Calculated properties

fluorinated (0001)-oriented alpha-phase Al2O3, fluorine areal density 15.3×10¹⁴ cm⁻², ligand transfer F* + SiFCl3 → Cl* + SiF2Cl2, which hands Cl to a top Al atom (originally bonded to 3 O and 3 F), 1.37 nm² surface cell by r2SCAN+rVV10 (remark: a surface atom is also pulled from its site; the product has a lower form) -> d(Cl–Al) of the new bond in the product 2.06 Å